| compound | symmetry | case | functional | remark | result |
|---|---|---|---|---|---|
| IrO₂ | P4₂/mnm | one C atom captured by the Ir monovacancy, C in 3-fold O coordination | DFT (r2SCAN) | - | net Bader charge of carbon 2.30 e; QTAIM atomic basin volume of C 2.9 Å^3 |
| clean β-Ga₂O₃(010) | - | ordered monolayer of the sulfonic acid C10H5F17O3S (R-SO3H → RSO3* + H*, R = 1H,1H,2H,2H-perfluorodecyl, H* on a surface anion), 1-molecule cell, 1.46 molecules/nm² | BEEF-vdW on rev-vdW-DF2 geometries | this kind of calculation missed its lab check; such changes were mostly too negative | change in work function after coating, taken as the vacuum-level step with band bending neglected -0.17 eV |
| single Se atom on free-standing monolayer 1H-MoS₂ with O substituting one S in the top layer | - | - | HSE06-D3(BJ) on r2SCAN+rVV10 geometries | barely checked against measurements | binding energy Eb at the lowest-energy site (with respect to the isolated atom, positive for binding) 1.58 eV; energy relative to an adatom on the pristine sheet, at its deepest site 0.03 eV |
| a-SiO₂ capped with 2.1 trimethylsiloxy and 2.1 OH groups per nm² | - | C atom (in C3H6O; bonded to 3 H and C; one of 2 alike) of reacted acetone (turned into C4H9O (with CH3 from the slab, on Si)), adsorbed at an areal density of 0.69/nm² | PBEsol ΔSCF on r2SCAN+rVV10 geometries | not checked against measurements; one small patch, and a learned potential made the glass; the surface is metastable, as it has a lower form; other products may be lower | core-level C 1s binding-energy shift relative to C bonded to 3 H and C in gaseous acetone -1.75 eV |
| HfSiO4 | I41/amd | interstitial Pd | r2SCAN with HSE06 band edges | a lower state may be missing | ZPL position for electron capture by a center of charge +1 3.81 eV; lattice reorganization energy λ (e⁻ capture, initial q = +1) 1.20 eV; average phonon energy ⟨ħω⟩ for electron trapping at a defect of charge +1 68 meV; lower bound on the electron–phonon coupling strength (Huang–Rhys S) for electron capture at defect charge +1 17.7; classical nonradiative multiphonon (NMP) barrier for electron capture in charge state +1 1.41 eV; emission linewidth at 300 K for electron capture by the +1 charge state 0.72 eV |
| Os–Hg pair (neutral atoms, isolated) | - | energies in the center-of-mass system, collision at zero impact parameter, lowest state found | scalar-relativistic ωB97M-V | not checked against measurements; lacks spin-orbit coupling, which matters here | closest-approach distance at 1 eV 2.309 Å; closest-approach distance at 3 eV 2.106 Å; closest-approach distance at 10 eV 1.842 Å; closest-approach distance at 30 eV 1.574 Å; closest-approach distance at 100 eV 1.276 Å |
| TaSi₂ | P6₂22 | Si-site Cr (CrSi), Δμi ≤ 0 and vacancy E_f ≥ 0 as the only bounds on the rich limits, no limits from other compounds | PBEsol on r2SCAN geometries | not checked against measurements | defect formation energy of dissolved Cr, Ta-rich chemical potentials, bulk Cr reference 1.14 eV; defect formation energy of dissolved Cr, Si-rich chemical potentials, bulk Cr reference 2.01 eV |
| reconstructed β-Si₃N₄(0001) surface, free of adsorbates | - | one impact of a neutral 25 eV Ar atom, perpendicular incidence, impact site 0.1 Å from the centre of the largest hollow among the top atoms, path missing N (1.7 Å below the top) by 0.24 Å and Si (1.9 Å below the top) by 1.54 Å, slab temperature 0 K, depth origin at the host's highest atom, increasing downward | r2SCAN molecular dynamics | one trajectory, not a mean | substrate kinetic energy Ek at 243.5 fs 3.80 eV |
| GaAl7N8 | Cm | B on Al's site, an ordered alloy, on the 4b site with 4 N neighbours at a mean 1.89 Å | hybrid DFT (HSE06) | - | shortest B–N separation, defect charge +1 1.52 Å; off-center distance of the B dopant, charge state +1 0.51 Å |
| Σ9 (221)[1-10] symmetric tilt grain boundary in fluorite CoSi₂ with P at the Co site | - | solute coverage 0.79 atoms/nm² | LAK + Landauer transport | the same calculation in r2SCAN missed its lab check on pure metals' clean boundaries; the solute hardly binds there; the solute's site lies off the boundary plane; may not be converged | ΔγGB (specific resistance change from the clean GB) 0.1 fΩ m²; specific resistance 2.16 fΩ m²; R̄ 63.5 %; areal Landauer conductance 0.2942 ×10¹⁵ S/m² |
| clean Ge(001)-2×1 | - | reaction Si2Cl6(g) → Si2Cl5* + Cl* (dissociative adsorption; the two halves go to facing atoms of two dimer rows) at whichever two nearby dimer atoms give the lowest path (bare Ge and bare Ge), 2.56 nm² cell | r2SCAN+rVV10 | - | zero-point correction to the activation barrier, from the start of the path -0.01 eV; ZPE correction to the transition state energy, referenced to the separated reactants 0.00 eV; ZPE contribution to the adsorption energy of the precursor state before reaction 0.00 eV; change in zero-point energy from the separated reactants to the product 0.02 eV |
| monoclinic HfO2 | P21/c | Si on Hf's site next to a vacancy of O, on the O site with 3 Hf neighbours at a mean 2.08 Å, net spin 1 μB at charge +1 and 0 μB at charge 0, in a metastable form at charge +1 | hybrid DFT (HSE06) | one charge is never the lowest (negative U) | ΔQ in the one-dimensional configuration coordinate diagram (+1/0) 3.51 amu^½ Å; maximum ionic displacement between the +1 and 0 charge states 0.38 Å |